At the PBEsol ΔSCF on r²SCAN+rVV10 geometries level, a surface Hf atom (bonded to 6 O; 0.9 Å below the adsorbate-free surface's top heavy atom) beside reacted BF3 (split into BF2 (on Hf and O) and F (on Hf)) on bare monoclinic HfO2(001) (coverage 0.95 per nm²) (remark: its lab check passed, but had no case like this; the surface is metastable, as it has a lower form; other products may be lower; less sure for a transition metal in a compound) shows a core-level Hf 4f7/2 binding-energy shift (relative to the substrate's own line) of 0.16 eV.